Calculated properties

Compound; Space group; Case; Method; Remark; Surface energy [J/m²]
HgZnSeTe; R3m; (11-20) surface, 6.5 Å film; DFT-r2SCAN; doubtful: it includes the strain energy of another functional's geometry; 0.27
MgNiO2 (11-20); R-3m; d_slab = 4.5 Å; DFT-PBE; doubtful: it includes the strain energy of another functional's geometry; 1.92
Ba2HfO4 (0 0 1); I4/mmm; d_slab = 13.5 Å; DFT-PBEsol; doubtful: it includes the strain energy of another functional's geometry; 0.58
SrCaPCl (1 1 0); P4/mmm; d_slab = 15.2 Å; MACE-MPA-0+D3(BJ) (machine-learned potential); -; 0.51
Ti2AlC MAX phase; P63/mmc; (11-20) surface, 6.1 Å film; DFT-r2SCAN; doubtful: it includes the strain energy of another functional's geometry; 2.53
orthorhombic nickel monogermanide (0 0 1); Pnma; d_slab = 8.6 Å; DFT-PBEsol; -; 1.68
AgInSe2; P4/nmm; (100) surface, 7.9 Å film; DFT-PBEsol; -; 0.43
LiCuSn2 (11-20); P-3m1; d_slab = 4.2 Å; MACE-MPA-0 (machine-learned potential); -; 0.60
LuZrSb; I4/mmm; (100) surface, 8.5 Å film; DFT-r2SCAN; doubtful: it includes the strain energy of another functional's geometry; 1.40
Hf2Ga (1 0 1); I4/mcm; d_slab = 8.3 Å; DFT-PBEsol; doubtful: it includes the strain energy of another functional's geometry; 2.01
B1 yttrium(III) nitride (0 0 1); -; d_slab = 22.1 Å; PW91; doubtful: it includes the strain energy of another functional's geometry; 0.99
NaSnN (11-20); P63mc; d_slab = 8.3 Å; PET-MAD-S 1.6+D3(BJ) (machine-learned potential); -; 1.01